interstitial H near the SiO2/Si0.75Ge0.25(001) interface, with the Si0.75Ge0.25 strained to Si, 5.6 Å into the amorphous SiO2 from interface 1, bonded to 1 O at charge +1, bonded to 1 Si at charge -1
functional: HISS
remark: one site in one model; its depth differs with its charge; the same calculation in HSE06 missed its lab check
transition level above valence band of Si0.75Ge0.25 (+1/-1): 0.91 eV

V_O defect in the vicinity of the interface between HfO2/SiO2 and Si0.75Ge0.25(001) coherently strained to Si, 0.1 Å into the amorphous SiO2 from interface 1, the upper (001) face of Si0.75Ge0.25 against SiO2, at a site bonded to 2 Si
functional: HSE
remark: one site in one model; one charge is only metastable; this method missed its lab check
transition level above valence band of Si0.75Ge0.25 (0/-2): 2.02 eV
transition level below conduction band of Si0.75Ge0.25 (0/-2): -1.10 eV
transition level above valence band of amorphous SiO2 (0/-2): 6.23 eV
transition level below conduction band of amorphous SiO2 (0/-2): 1.25 eV
transition level above valence band of amorphous HfO2 (0/-2): 5.47 eV
transition level below conduction band of amorphous HfO2 (0/-2): 0.09 eV